{"compound": "freestanding (101)-oriented tetragonal HfO₂ (P42/nmc) thin film with a thickness of 6 cation layers", "system": "indexed on a 3.6 × 3.6 × 5.2 Å cell, with 2 H2O taken up on each face, doped with 2 Y for Hf and 1 O vacancy per 45 Å² cell, dopants in the outermost cation layer at the face with the lower vacuum level before doping", "method": "PBEsol on r²SCAN+rVV10 geometries", "remark": "not checked against measurements; includes the doped film's leaving its phase", "solution energy (taking up bixbyite Y2O3 and giving off monoclinic HfO2) [eV per Y]": -0.656}
{"compound": "freestanding (101)-oriented tetragonal ZrO₂ (P42/nmc) thin film with a thickness of 6 cation layers", "system": "Miller indices referred to the 3.6 × 3.6 × 5.2 Å cell, unpassivated, 1 Y_Zr + 1 H_i per 45 Å² surface cell, dopants in the outermost cation layer", "method": "LDA on r²SCAN+rVV10 geometries", "remark": "not checked against measurements", "solution energy (taking up bixbyite Y2O3 and H2O and giving off monoclinic ZrO2) [eV per Y]": -1.961, "change on doping in the vacuum-level step (face near the dopants minus far face) [eV]": -1.26}